Q: What does ωB97X-D3(BJ) give for the product adduct in the gas-phase ligand-exchange reaction of WO2(C2H5)Cl with Zn(C2H5)2 to give WO2(C2H5)2 and Zn(C2H5)Cl (singlet spin state)?
A: The Zn–Cl distance (bond formed in the reaction) is 2.34 angstrom and the Mayer bond order of the Zn–Cl bond formed in the reaction is 0.56.